First-principles data

cubic AlIn4CuO8 [F-43m], neutral O vacancy (VO) (next to 1 Al), simulation box of 28 atoms by DFT (r2SCAN) => maximum atomic displacement in the host lattice 1.063 Å
monoclinic AuAgS [P21/m], neutral Au vacancy (VAu), simulation box of 36 atoms by rVV10 => maximum atomic displacement in the host lattice 0.311 Å
trigonal IrLaSbO6 [P312], neutral O vacancy (VO), simulation box of 27 atoms by DFT (r2SCAN) => maximum atomic displacement in the host lattice 0.270 Å
orthorhombic CoFe6MnB4 [Cmm2], neutral interstitial C (C_i), simulation box of 36 atoms by DFT (r2SCAN) => maximum atomic displacement in the host lattice 0.371 Å
defect stannite zinc gallium selenide, neutral Ga self-interstitial (Ga_i), simulation box of 35 atoms by DFT (r2SCAN) => maximum atomic displacement in the host lattice 0.361 Å
triclinic AlCo3Si5 [P-1], neutral Al vacancy (VAl), simulation box of 36 atoms by DFT (r2SCAN) => maximum atomic displacement in the host lattice 0.253 Å
tetragonal Rh4MgGe6 [I-42m], neutral interstitial N (N_i), simulation box of 33 atoms by DFT (r2SCAN) => maximum atomic displacement in the host lattice 0.265 Å
tetragonal SnSi13 [I-4m2], neutral Si self-interstitial (Si_i), simulation box of 28 atoms by DFT (r2SCAN) => maximum atomic displacement in the host lattice 1.664 Å